DFT results

DFT (r2SCAN) gives the (001) facet of Pr$_{2}$Tl intermetallic [Pmmn] (Tl-terminated, with Pr beneath) a surface energy σ of 0.94 J/m². hybrid DFT (HSE06) gives a hydrogen interstitial defect paired with a hafnium substitutional on germanium (H$_{i}$–Hf$_{Ge}$) in hexagonal germania a pairing energy (positive = bound) for Fermi level at the host's own trapped hole's level of 0.09 eV, a pairing energy (positive = bound) for E$_{F}$ at midgap of 0.26 eV and a pairing energy (positive = bound) for neutral defects of 0.05 eV. hybrid DFT (HSE06) predicts that the (100) Pb$_{9}$O$_{4}$Br$_{10}$ surface [P4/n] (Pb-terminated, with Br beneath, from the bulk band edges) has a conduction band minimum below the vacuum level of 3.18 eV. r2SCAN+U predicts that the (001) facet of nickel titanium oxide (NiTi$_{2}$O$_{5}$) [Cmcm] (terminated by half a layer of NiO, with O beneath) has a Ni surface-atom displacement along the outward normal, referenced to the slab center of -0.20 Å and an O surface-atom displacement along the outward normal, referenced to the slab center of -0.14 Å.